Computed values

Ca8Au2In [C2/m] / r²SCAN / Au 5d PDOS per atom integrated over occupied states 9.8 / mean energy of the filled gold 5d states measured from the Fermi level -4.90 eV / In 5s PDOS per atom integrated over occupied states 1.7 / mean energy of the filled indium 5s states measured from the Fermi level -5.07 eV / In 5p PDOS per atom integrated over occupied states 3.8 / mean energy of the filled indium 5p states measured from the Fermi level -1.16 eV
Ti5AuGa4 [P4/mmm] / r²SCAN / Ti 3d PDOS per atom integrated over occupied states 3.0 / mean energy of the filled titanium 3d states measured from the Fermi level -1.50 eV / Au 5d PDOS per atom integrated over occupied states 9.6 / mean energy of the filled gold 5d states measured from the Fermi level -5.33 eV / Ga 4s PDOS per atom integrated over occupied states 1.1 / mean energy of the filled gallium 4s states measured from the Fermi level -6.97 eV
Rb2HPO3 [Pnma] / r²SCAN / Rb 4p PDOS per atom integrated over occupied states 6.0 / mean energy of the filled rubidium 4p states measured from the valence band edge -9.03 eV / H 1s PDOS per atom integrated over occupied states 1.2 / mean energy of the filled hydrogen 1s states measured from the valence band edge -3.77 eV / P 3p PDOS per atom integrated over occupied states 1.5 / mean energy of the filled phosphorus 3p states measured from the valence band edge -4.86 eV
MgNiCo2O6 [P-1] / r2SCAN+U / Ni 3d PDOS per atom integrated over occupied states 8.2 / mean energy of the filled nickel 3d states measured from the valence band edge -2.71 eV / Co 3d PDOS per atom integrated over occupied states 6.9 / mean energy of the filled cobalt 3d states measured from the valence band edge -3.74 eV / O 2p PDOS per atom integrated over occupied states 5.0 / mean energy of the filled oxygen 2p states measured from the valence band edge -3.42 eV
Sc5Rh6In [Immm] / r²SCAN / Sc 3d PDOS per atom integrated over occupied states 1.8 / mean energy of the filled scandium 3d states measured from the Fermi level -2.74 eV / Rh 4d PDOS per atom integrated over occupied states 8.4 / mean energy of the filled rhodium 4d states measured from the Fermi level -2.86 eV / In 5s PDOS per atom integrated over occupied states 1.1 / mean energy of the filled indium 5s states measured from the Fermi level -6.76 eV
Sc11Mg13 [Cmmm] / r²SCAN / Sc 3d PDOS per atom integrated over occupied states 2.1 / mean energy of the filled scandium 3d states measured from the Fermi level -0.90 eV
Zr2AgSn [P4/mmm] / r²SCAN / Zr 4d PDOS per atom integrated over occupied states 3.2 / mean energy of the filled zirconium 4d states measured from the Fermi level -1.62 eV / Ag 4d PDOS per atom integrated over occupied states 9.7 / mean energy of the filled silver 4d states measured from the Fermi level -5.14 eV / Sn 5s PDOS per atom integrated over occupied states 1.4 / mean energy of the filled tin 5s states measured from the Fermi level -8.03 eV
hafnium germanate [I4_1/amd] / r²SCAN / O 2p PDOS per atom integrated over occupied states 5.0 / mean energy of the filled oxygen 2p states measured from the valence band edge -2.16 eV